First-principles data

Na₂TiGeO₅ (space group P4/nmm), ion: H, by: interstitial, directions: 1 by HSE06 (on a learned potential's structures, which DFT didn't relax again where its forces were small, with any size correction from that potential's own relaxations, and in HSE06's lattice) → hydrogen interstitial migration energy along the most favorable pathway (HSE06) 0.55 eV
calcite-type VBO₃ by a search for hops corrected in HSE06 (with a learned potential, which alone relaxed some or all structures) → hydrogen interstitial migration energy along the most favorable pathway (HSE06) 0.883 eV
BaTb2MgO5 (space group Immm), ion: H, by: interstitial, directions: 1 by a search for hops corrected in HSE06 (with a learned potential, which alone relaxed some or all structures) → hydrogen interstitial migration energy along the most favorable pathway (HSE06) 0.476 eV
Sm₂Si₂O₇ (space group P2₁/c) by a search for hops corrected in HSE06 (with a learned potential, which alone relaxed some or all structures) → hydrogen interstitial migration energy along the most favorable pathway (HSE06) 1.138 eV
orthorhombic CaZrO3 (space group Pnma) by HSE06 (on a learned potential's structures, which DFT didn't relax again where its forces were small, with any size correction from that potential's own relaxations, and in HSE06's lattice) → hydrogen interstitial migration energy along the most favorable pathway (HSE06) 0.461 eV
2H-BaMnO₃ (space group P6₃/mmc) by HSE06 (on a learned potential's structures, which DFT didn't relax again where its forces were small, with any size correction from that potential's own relaxations, and in HSE06's lattice) → hydrogen interstitial migration energy along the most favorable pathway (HSE06) 1.021 eV
CrTi₂O₆ (space group C2/m) by a search for hops corrected in HSE06 (with a learned potential, which alone relaxed some or all structures) (remark: here with no correction for the supercell's size) → hydrogen interstitial migration energy along the most favorable pathway (HSE06) 0.652 eV
orthorhombic LaGaO₃ (space group Pnma) by a search for hops corrected in HSE06 (with a learned potential, which alone relaxed some or all structures) → hydrogen interstitial migration energy along the most favorable pathway (HSE06) 0.36 eV
rutile TiO₂ by HSE06 (on a learned potential's structures, which DFT didn't relax again where its forces were small, with any size correction from that potential's own relaxations, and in HSE06's lattice) → hydrogen interstitial migration energy along the most favorable pathway (HSE06) 0.72 eV
ilmenite-type MgGeO₃ (space group R3̄) by HSE06 (on a learned potential's structures, which DFT didn't relax again where its forces were small, with any size correction from that potential's own relaxations, and in HSE06's lattice) → hydrogen interstitial migration energy along the most favorable pathway (HSE06) 0.872 eV
ordered Mg₀.₅Zn₀.₅O (space group Pmc2₁) by HSE06 (on a learned potential's structures, which DFT didn't relax again where its forces were small, with any size correction from that potential's own relaxations, and in HSE06's lattice) → hydrogen interstitial migration energy along the most favorable pathway (HSE06) 0.73 eV
SrB₄O₇ (space group Pmn2₁) by a search for hops corrected in HSE06 (with a learned potential, which alone relaxed some or all structures) → hydrogen interstitial migration energy along the most favorable pathway (HSE06) 1.196 eV